optB88-vdW//rev-vdW-DF2 predicts that the reaction CH2C(C)CHC* → CH2CCHC* + C* on Ru(0001) (remark: the same calculation in rev-vdW-DF2 missed its lab check) has a barrier height from the adsorbed reactant to the transition state of 1.52 eV.